First-principles data

pristine (001) facet of monoclinic-phase ZrO2, ordered monolayer of the amine C6H7N (R-NH2 → RNH2*, R = phenyl) / rev-vdW-DF2 (remark: not checked against measurements; the surface may rebuild to a lower form; a small difference, which magnifies errors; at one density or more, includes a rearrangement of the surface) / reaction energy ΔEr per molecule inserted into the monolayer (from 2.48 to 3.73 molecules/nm², negative if downhill) -1.4 eV
bare Au(111) surface, ordered monolayer of the phosphonic acid C11H23O3P (R-PO(OH)2 → RPO3H* + ½ H2, R = undec-10-enyl) / rev-vdW-DF2 (remark: not checked against measurements; without the herringbone reconstruction; a small difference, which magnifies errors) / reaction energy ΔEr per molecule inserted into the monolayer (from 3.43 to 3.92 molecules/nm², negative if downhill) -0.9 eV / reaction energy ΔEr per molecule inserted into the monolayer (from 3.92 to 4.58 molecules/nm², negative if downhill) -1.7 eV
bare Pt(111) surface, ordered monolayer of the carboxylic acid C7HF5O2 (R-COOH → RCOO* + ½ H2, R = pentafluorophenyl) / optB88-vdW on rev-vdW-DF2 geometries (remark: not checked against measurements; a small difference, which magnifies errors) / reaction energy ΔEr per molecule inserted into the monolayer (from 3.00 to 3.75 molecules/nm², negative if downhill) -1.9 eV / reaction energy ΔEr per molecule inserted into the monolayer (from 3.75 to 4.28 molecules/nm², negative if downhill) -1.5 eV
bare Ir(111) surface, ordered monolayer of the phosphonic acid C12H24F3O3P (R-PO(OH)2 → RPO3H* + ½ H2, R = 12,12,12-trifluorododecyl) / optB88-vdW on rev-vdW-DF2 geometries (remark: not checked against measurements; a thicker slab probably binds a little more strongly; a small difference, which magnifies errors) / reaction energy ΔEr per molecule inserted into the monolayer (from 3.14 to 3.93 molecules/nm², negative if downhill) -3.0 eV / reaction energy ΔEr per molecule inserted into the monolayer (from 3.93 to 4.49 molecules/nm², negative if downhill) -2.6 eV
bare Ru(10-10) surface, ordered monolayer of the thiol C8H18S (R-SH → RS* + ½ H2, R = octyl) / BEEF-vdW on rev-vdW-DF2 geometries (remark: not checked against measurements; a small difference, which magnifies errors) / reaction energy ΔEr per molecule inserted into the monolayer (from 3.49 to 4.36 molecules/nm², negative if downhill) -2.6 eV